{"compound": "Mg5SSe4(0 1 0)", "space_group": "No. 71", "system": "8.1 Å thick film", "method": "sX-LDA", "calculated E_gap [eV]": 2.1}